DFT results

α-cristobalite SiO2(101) surface with 4.9 single silanol groups/nm², reaction O-SnBr3* + NH3 → O-SnBr2(NH2)* + HBr (co-reactant's ligand exchange; following O-H* + SnBr4 → O-SnBr3* + HBr; the grafted Sn is bonded to one O of the surface), computational cell spanning 1.63 nm^2 by r2SCAN+rVV10 => highest occupied level of the slab (before the step, relative to vacuum) -8.02 eV, lowest unoccupied level of the slab (before the step, relative to vacuum) -3.98 eV, change in the cell's outward dipole (at the transition state, from the surface before the step) -0.10 e Å